Computed values

At the PBEsol (partly with r²SCAN force constants) + T-matrix and Boltzmann transport level, Co on Hf's site in monoclinic HfO2 (space group P21/c) (charge -2, 3 unpaired electrons, no free-carrier scattering, 1e20 defects/cm³) (remark: the same calculation in r2SCAN missed its lab check on dopants that give free carriers; leaves out scattering by the defect's spin or reorientation; the host's anharmonic force constants fit less well than usual) shows an average phonon-defect relaxation rate 1/τ at 1.5 THz, mass mismatch only of 0.50 ns⁻¹, an average phonon-defect relaxation rate 1/τ at 2 THz, mass mismatch only of 1.6 ns⁻¹, an average phonon-defect relaxation rate 1/τ at 3 THz, mass mismatch only of 9.4 ns⁻¹, an average phonon-defect relaxation rate 1/τ at 4 THz, mass mismatch only of 34 ns⁻¹, an average phonon-defect relaxation rate 1/τ at 6 THz, mass mismatch only of 48 ns⁻¹ and an average phonon-defect relaxation rate 1/τ at 8 THz, mass mismatch only of 39 ns⁻¹.